Calculated properties

zincite (zinc oxide), Ni dopant on a Zn site, charge 0, spin 1, about Cs symmetry, nucleus: Ni with 4 O at 1.96 to 1.99 Å, part of the defect and with the most spin; HSE06 (remark: transition-metal guests' couplings missed their lab check; the orbital term is left out, and may be large); b(⁶¹Ni) (A∥ = a_iso + 2b) 11.2 MHz
cubic yttrium oxide, Ni dopant on an Y site, charge -2, spin 1/2, on the Y site with 6 O at a mean 2.28 Å, about C1 symmetry, nucleus: Ni with 3 O at 2.01 to 2.06 Å, part of the defect and with the most spin; PBEsol on HSE06 geometries (remark: transition-metal guests' couplings missed their lab check; the orbital term is left out, and may be large); b(⁶¹Ni) (A∥ = a_iso + 2b) 73.7 MHz
3C-silicon carbide, Ni dopant on a Si site, 3C polytype, charge -1, spin 3/2, about Td symmetry, nucleus: Ni with 4 C at 1.98 Å, part of the defect and with the most spin; PBEsol on HSE06 geometries (remark: transition-metal guests' couplings missed their lab check; the orbital term is left out, and may be large); b(⁶¹Ni) (A∥ = a_iso + 2b) 0.00 MHz